According to PBEsol+DMFT at 600 K with a fixed double counting, paramagnetic, LiFe2Ni6Ge4 (P6/mmm, No. 191) (double counting: fixed, kelvin: 600) has a paramagnet's gap by DMFT of 0.0 eV, a paramagnet's largest lasting local moment along one axis by DMFT of 2.6 μB and a largest instantaneous local moment along one axis by DMFT of 2.84 μB.
According to PBEsol+DMFT at 600 K, paramagnetic, Ca2VO4 (Cmce, No. 64) (double counting: following, kelvin: 600) has a paramagnet's gap by DMFT of 0.0 eV, a mass enhancement by DMFT of 2.4, an electronic heat capacity coefficient γ by DMFT, per formula unit of 32.3 mJ/(mol K²), a paramagnet's largest lasting local moment along one axis by DMFT of 0.7 μB and a largest instantaneous local moment along one axis by DMFT of 1.57 μB.